Simulation summary

[r2SCAN] VWN2 (Imm2, no. 44), vanadium-site Mn, 1 of 8 replaced: substitution energy = 1.18 eV
[PBEsol] Ga3AlN3As (P3m1, no. 156), N-site C (site 3 of 3), 1 of 12 replaced (remark: doubtful: it includes the strain energy of another functional's geometry): substitution energy = 1.25 eV